HSE06 gives trigonal B1 La2 Pd6 in P-3m1 a D(E) averaged from about 0.2 eV below to about 0.2 eV above EF of 0.189 states/eV per atom.

HISS gives the (100) surface of V8Mo in I4/mmm (4.5 Å film) a D(E) averaged from about 0.2 eV below to about 0.2 eV above EF of 0.656 states/eV per atom.

PBEsol predicts that monoclinic N1 Ni2 Ti6 in C2/m has a D(E) averaged from about 0.2 eV below to about 0.2 eV above EF of 0.857 states/eV per atom.

HSE03 gives the (11-20) surface of Sr2LaRh in R3m (10.4 Å film) a D(E) averaged from about 0.2 eV below to about 0.2 eV above EF of 0.747 states/eV per atom.

PBEsol predicts that an orthorhombic In1 Mg1 Sc2(110) slab in Pmmm (10.3 Å thin film) has a D(E) averaged from about 0.2 eV below to about 0.2 eV above EF of 1.315 states/eV per atom.

PBEsol+SOC predicts that the (001) surface of Mn2Pd3Au6 in C2/m (9.8 Å film) has a D(E) averaged from about 0.2 eV below to about 0.2 eV above EF of 0.409 states/eV per atom, a largest local magnetic moment (spin contribution) of 4.034 μB and a maximum absolute local orbital moment of 0.020 μB.

r²SCAN+rVV10 gives a tetragonal Al2 Sc3 Zn1(110) slab in P4/mmm (7.0 Å thin film) (remark: doubtful) a D(E) averaged from about 0.2 eV below to about 0.2 eV above EF of 0.802 states/eV per atom.

r²SCAN predicts that a tetragonal N1 Pt1 Sc1 Ti2(100) slab in I4/mcm (8.5 Å thin film) has a D(E) averaged from about 0.2 eV below to about 0.2 eV above EF of 0.551 states/eV per atom.

r²SCAN predicts that an orthorhombic Ag3Sn(100) slab (9.6 Å thin film) has a D(E) averaged from about 0.2 eV below to about 0.2 eV above EF of 0.267 states/eV per atom.

HSE06 predicts that an orthorhombic B1 Co2 Fe1(010) slab in Pnma (16.3 Å thin film) has a D(E) averaged from about 0.2 eV below to about 0.2 eV above EF of 0.245 states/eV per atom, a spin polarization near EF of -12.55 % and a largest local magnetic moment (spin contribution) of 3.108 μB.

PBEsol predicts that a monoclinic Hf2 N3 Y2(010) slab in C2/m (6.7 Å thin film) has a D(E) averaged from about 0.2 eV below to about 0.2 eV above EF of 0.500 states/eV per atom.

r²SCAN gives trigonal Ag2 Cr1 O2 in P-3m1 a D(E) averaged from about 0.2 eV below to about 0.2 eV above EF of 0.353 states/eV per atom, a spin polarization near EF of 84.77 % and a largest local magnetic moment (spin contribution) of 2.444 μB.

HSE06 predicts that a hexagonal La1 Rh2(10-10) slab in P63/mmc (4.6 Å thin film) has a D(E) averaged from about 0.2 eV below to about 0.2 eV above EF of 0.768 states/eV per atom.

HSE12s predicts that hexagonal In1 Nb1 S2 in P-6m2 has a D(E) averaged from about 0.2 eV below to about 0.2 eV above EF of 0.292 states/eV per atom and a mean magnitude of the group velocity on the Fermi surface of 4.870 10⁵ m/s.

LDA predicts that a tetragonal Au1 Cu4(110) slab in I4/m (4.1 Å thin film) has a D(E) averaged from about 0.2 eV below to about 0.2 eV above EF of 0.267 states/eV per atom.

PBEsol gives a cubic Ir3 Ru1(111) slab in Pm-3m (11.0 Å thin film) a D(E) averaged from about 0.2 eV below to about 0.2 eV above EF of 1.279 states/eV per atom.

PBEsol predicts that a monoclinic C3 La2 Mo1 W1(010) slab in Cm (5.1 Å thin film) has a D(E) averaged from about 0.2 eV below to about 0.2 eV above EF of 0.543 states/eV per atom.

r²SCAN gives a tetragonal Ca1 In1 Mg1(100) slab in P4/nmm (13.3 Å thin film) (remark: doubtful) a D(E) averaged from about 0.2 eV below to about 0.2 eV above EF of 0.482 states/eV per atom.

SG4 predicts that a tetragonal Ge2 Mg1 Sr1 Zn1(100) slab in I-4m2 (10.9 Å thin film) has a D(E) averaged from about 0.2 eV below to about 0.2 eV above EF of 0.418 states/eV per atom.

r²SCAN predicts that a trigonal ordered Hf0.5Ti0.5As0.5P0.5(11-20) slab in P-3m1 (5.4 Å thin film) has a D(E) averaged from about 0.2 eV below to about 0.2 eV above EF of 0.437 states/eV per atom.

BEEF-vdW predicts that a tetragonal Nb4 Si3 Ta1(101) slab in I4/mcm (9.0 Å thin film) has a D(E) averaged from about 0.2 eV below to about 0.2 eV above EF of 0.647 states/eV per atom.

r²SCAN+SOC gives an orthorhombic N1 Ti1 Zr2(100) slab in Immm (8.2 Å thin film) a D(E) averaged from about 0.2 eV below to about 0.2 eV above EF of 0.929 states/eV per atom.

r²SCAN predicts that an orthorhombic Ga1 Ir1 Y1(001) slab in Pnma (15.4 Å thin film) has a D(E) averaged from about 0.2 eV below to about 0.2 eV above EF of 0.629 states/eV per atom.

SOGGA gives tetragonal Au4 Ti1 in I4/m (remark: doubtful: the average over energy may be far from the value at the Fermi level itself, and can even change the other way) a D(E) averaged from about 0.2 eV below to about 0.2 eV above EF of 0.689 states/eV per atom.

HSE12s predicts that a hexagonal Al5 Si1(10-10) slab in P-62m (4.2 Å thin film) (remark: doubtful) has a D(E) averaged from about 0.2 eV below to about 0.2 eV above EF of 0.443 states/eV per atom.

EV93 predicts that a tetragonal ordered Mg0.5Zn0.5Hf0.5Zr0.5(110) slab in P4mm (10.9 Å thin film) has a D(E) averaged from about 0.2 eV below to about 0.2 eV above EF of 0.927 states/eV per atom.

optPBE-vdW gives a (100)-oriented slab of Bi1 Hf1 Mg1 (t_film ≈ 11 Å, surface ∥ parent {110}_tet, Al replacing the outermost Mg) a D(E) averaged from about 0.2 eV below to about 0.2 eV above EF of 0.477 states/eV per atom.

r²SCAN+rVV10 predicts that a rhombohedral Cr6 Ta7(10-11) slab in R-3m (8.4 Å thin film) has a D(E) averaged from about 0.2 eV below to about 0.2 eV above EF of 1.030 states/eV per atom.

r²SCAN predicts that a hexagonal Sc3 Zr1(0001) slab in P63/mmc (10.1 Å thin film) has a D(E) averaged from about 0.2 eV below to about 0.2 eV above EF of 1.958 states/eV per atom.

TASK gives the (100) surface of B19 TiPd in Pmma (9.1 Å film) a D(E) averaged from about 0.2 eV below to about 0.2 eV above EF of 1.055 states/eV per atom.

HSE06 predicts that the (110) surface of Ti3Nb2Ru5 in P2/m (8.4 Å film) has a D(E) averaged from about 0.2 eV below to about 0.2 eV above EF of 0.405 states/eV per atom.

HSE06 gives a tetragonal Co1 Hf1 Pt2(100) slab in I4/mmm (7.8 Å thin film) a D(E) averaged from about 0.2 eV below to about 0.2 eV above EF of 0.359 states/eV per atom, a spin polarization near EF of -26.49 % and a largest local magnetic moment (spin contribution) of 2.064 μB.